Compound	Symmetry	System	experiment	Theory	Remark	Result
Mg$_2$Sc$_2$AlGaO$_8$	Pm, #6	+0.8% [100] uniaxial strain	-	DFT-LDA	doubtful	hole mass (harmonic mean over directions) 2.232 m_e
Cd5S4Se	R3m	-	-	r²SCAN	-	hole mass (harmonic mean over directions) 0.401 m_e
SnO$_2$	P6$_2$22, #180	-	-	mBJ	doubtful	hole mass (harmonic mean over directions) 9.107 m_e
Rb$_3$Ge$_3$Br$_2$ClI$_6$	Cm, #8	biaxially strained by -1.5% in the (001) plane	-	GGA-PBE	-	hole mass (harmonic mean over directions) 0.060 m_e
ordered GeS$_{0.75}$Se$_{1.25}$	C2, #5	biaxially strained by -2% in the (001) plane	-	optB88-vdW	doubtful	hole mass (harmonic mean over directions) 1.413 m_e
gray Se	-	-	hole mass = 1.4 m_e (trigonal, density-of-states)	DFT-LDA	-	hole mass (harmonic mean over directions) 0.361 m_e
GeSiO4	P21	at 2 GPa	-	GGA-PBEsol	doubtful	hole mass (harmonic mean over directions) 3.439 m_e
GeBiSbTe4	R-3m	uniaxial strain ε = +1% along [1-100]	-	rVV10	-	hole mass (harmonic mean over directions) 0.082 m_e; energy relative to the unstrained cell 0.735 meV/atom; uniaxial stress, positive in tension 0.613 GPa
CdS	P63mc	+3.6% shear strain between [11-20] and [1-100]	unstrained CdS (wurtzite, P63mc): hole mass = 0.8 m_e	DFT-LDA	-	hole mass (harmonic mean over directions) 0.235 m_e
Sr$_2$BiTaO$_6$	Pmm2, #25	under 2 GPa	-	r²SCAN	doubtful	hole mass (harmonic mean over directions) 1.155 m_e
Li$_2$HfWO$_6$	R3, #146	-	-	mBJ	-	hole mass (harmonic mean over directions) 2.857 m_e
GaNbC$_2$	P6$_3$mc, #186	+3% equibiaxial strain in (11$\bar{2}$0), other strain components zero	-	GGA-PBEsol	-	hole mass (harmonic mean over directions) 0.772 m_e; mean in-plane stress, positive in tension 9.504 GPa
PbCdTe$_2$	P3m1, #156	-	-	WC	-	hole mass (harmonic mean over directions) 0.424 m_e
Ba$_2$BiTaO$_6$	R$\bar{3}$, #148	-1% [0001] uniaxial strain	-	GGA-PBEsol	doubtful	hole mass (harmonic mean over directions) 0.406 m_e
Pb$_2$ZrTiO$_6$	P4mm, #99	-	-	r²SCAN	-	hole mass (harmonic mean over directions) 0.577 m_e
AlBN2	Pmm2	-	-	optB86b-vdW	-	hole mass (harmonic mean over directions) 1.681 m_e